| Compound | Symmetry | Case | Method | Remark | Binding energy to the dislocation (positive if they attract, Fermi level 0.42 eV above the valence band) [eV] | Binding energy to the dislocation (positive if they attract, Fermi level 1.27 eV above the valence band) [eV] |
|---|---|---|---|---|---|---|
| gallium arsenide (GaAs) | No. 216 | Mn substituting for Ga at the Ga core of a 30° Shockley partial, Burgers vector 1/6⟨112⟩, line along ⟨110⟩, glide plane (111), core structure: glide set, with its core atoms paired along the line, one defect per 16.0 Å of line | HSE06 on r²SCAN geometries | the same calculation in r2SCAN missed its lab check in Si; includes the potential of a charged line, which depends on the cell | 0.65 | 0.19 |